At the vdW-DF3-opt1 level, cesium fluoborate (space group Pnma) shows a calculated min. direct gap of 7.505 eV.

At the hybrid DFT (HSE06) level, SrCaPtAu(110) (space group F-43m) (5.1 Å film) (remark: doubtful) shows a work function φ of 2.44 eV.

According to r2SCAN+D3(BJ), a neutral V<sub>Pt</sub> center (5-fold site) in Ca<sub>2</sub>Pt<sub>3</sub>AgGe<sub>4</sub> (space group P-4m2) (30-atom cell, from the pure elements) has a defect formation energy of 2.17 eV.

According to hybrid DFT (HSE06), the (100) surface of Pt4Cu3Sn (space group I4/mmm) (8.0 Å film) (remark: doubtful: it includes the strain energy of another functional's geometry) has a surface formation energy of 1.68 J/m2.

According to r2SCAN+D3(BJ)-ATM, TiTaV<sub>2</sub>O<sub>6</sub> (space group R3) has an electronic density of states near the Fermi level (within about 0.4 eV) of 0.346 states/eV per atom, a spin polarisation near the Fermi level of -20.26 % and a maximum local spin moment of 2.137 μB.

According to hybrid DFT (HSE06), La<sub>3</sub>Co<sub>2</sub>Ga<sub>3</sub>(010) (space group C2/m) (6.5 Å film) has an electronic density of states near the Fermi level (within about 0.2 eV) of 0.570 states/eV per atom.

According to HSE03, the (11-20) surface of KLi2AsBr6 (space group R-3) (13.4 Å film) has a VBM depth below vacuum of 7.19 eV.

At the DFT (r2SCAN) level, Cs<sub>2</sub>O<sub>8</sub>IBr (space group I-4m2) shows a mixing enthalpy with respect to I41/amd CsO<sub>4</sub>Br and I41/amd CsO<sub>4</sub>I of 1.137 meV atom⁻¹.

At the hybrid DFT (HSE06) level, Al substituting for Co in Ca2CoC2N2 (space group Ibam) (1 in 4) shows an electronic density of states near the Fermi level (within about 0.4 eV) of 0.170 states/eV per atom.

At the BEEF-vdW level, Al substituting for Mn (9-fold site) in Ca2Mn2O2SSe (space group P1) (1 in 8) shows a total spin magnetic moment of the cell of 4 μB and a maximum local spin moment of 4.212 μB.

According to DFT (r2SCAN), a (010)-oriented film of FeCoSi (about 7 Å thick) (remark: doubtful) has a work function φ of 4.67 eV.

At the AM05 level, a Zn<sub>In</sub> center (site 2 of 3) in PtIn<sub>5</sub> (space group Fmmm) (1 in 20) (remark: doubtful: it includes the strain energy of another functional's geometry) shows an energy of substitution of 0.19 eV.

At the DFT-LDA level, the (001) surface of Sn4S5 (space group I4/m) (5.5 Å film) shows an electronic density of states near the Fermi level (within about 0.2 eV) of 0.410 states/eV per atom.

According to DFT (PBEsol), KTiS<sub>2</sub> (space group R3m) has an electronic density of states near the Fermi level (within about 0.2 eV) of 0.669 states/eV per atom and a Fermi velocity averaged over the Fermi surface of 2.889 10⁵ m/s.

According to MACE-MPA-0 (machine-learned potential), MgPtIn (space group I4mm) has a ΔH<sub>f</sub> of -0.54 eV/atom.

At the DFT (PBEsol) level, titanium monosulphide(11-20) (space group P6<sub>3</sub>/mmc) (11.2 Å film) shows a surface formation energy of 1.48 J/m2.

According to DFT (r2SCAN), Gd<sub>2</sub>B<sub>3</sub>C<sub>2</sub>(010) (space group Cmmm) (6.8 Å film) has a work function φ of 5.61 eV.

At the WC level, the (110) surface of Cs2MnCl6 (space group Fm-3m) (10.7 Å film) shows an E<sub>vac</sub> − E<sub>CBM</sub> of 5.17 eV.

According to DFT (r2SCAN), MgNi<sub>2</sub>P<sub>2</sub>(100) (space group I4/mmm) (7.6 Å film) has a work function φ of 4.45 eV.

At the DFT (r2SCAN) level, Ru<sub>4</sub>Ta<sub>3</sub>NbC<sub>6</sub> (space group P1) shows a cell volume per atom of 11.8 Å³/atom.

According to DFT (r2SCAN), an Y<sub>Nb</sub> center in AlB2-type niobium diboride (space group P6/mmm) (1 in 8) has an electronic density of states near the Fermi level (within about 0.4 eV) of 0.310 states/eV per atom.

At the hybrid DFT (HSE06) level, Cu<sub>3</sub>AgCd<sub>2</sub>Si<sub>2</sub>S<sub>4</sub>Te<sub>4</sub> (space group C2) shows a volumetric mass density of 5.178 g/cc, a mean nearest-neighbour distance of 2.373 Å, an a-axis length of 8.433 Å, a b-axis lattice constant of 11.25 Å, a c lattice constant of 8.237 Å and a lattice angle β of the conventional cell of 90.74 °.

At the HSEsol level, L-Mg<sub>2</sub>NF(110) (4.4 Å film) shows a calculated min. direct gap of 1.065 eV.

According to DFT-LDA, In<sub>6</sub>Bi<sub>2</sub>SbSe<sub>3</sub> (space group C2/m) has an electronic density of states near the Fermi level (within about 0.4 eV) of 0.341 states/eV per atom.